NaYBe4N4 [I4/mcm] by r2SCAN -> calculated minimum vertical gap between the valence and conduction bands 2.93 eV